Calculated properties

Ti4S6SeTe (P3m1)
functional: r2SCAN+rVV10
heat of formation: -1.5 eV/atom

CdPd2Ag (Fm-3m)
functional: r²SCAN
heat of formation: -0.3 eV/atom

Na2PdNiH6 (P-3m1)
functional: MACE-MPA-0 (machine-learned potential)
heat of formation: -0.2 eV/atom

SnWS2Se2 (C2/m)
functional: HSE
remark: doubtful: it includes the strain energy of another functional's geometry
heat of formation: -0.3 eV/atom

CdPb3S3Se (R3m)
functional: rMS-RPBEl
remark: doubtful: it includes the strain energy of another functional's geometry
heat of formation: -0.4 eV/atom

TaPt (Pm-3m)
functional: GAM
heat of formation: -0.2 eV/atom

SbGaNAs (Pmm2)
functional: LDA
remark: doubtful: it includes the strain energy of another functional's geometry
heat of formation: 0.2 eV/atom

La2MnCo3P4 (P-4m2)
functional: HSE
heat of formation: -0.7 eV/atom